DFT results

Crystal	Space group	Theory	Remark	Result
BiGa2In9	No. 123	DFT-r2SCAN	elastically unstable	elastic constant (C11) 39.6 GPa; elastic constant (C12) 49.9 GPa; elastic constant (C13) 38.5 GPa; elastic constant (C33) 47.4 GPa; elastic constant (C44) 4.2 GPa; elastic constant (C66) 3.8 GPa
Au6Sc5Zr	No. 71	DFT-r2SCAN	-	sizes of spin moments (with spin-orbit coupling, Zr) 0.56 μB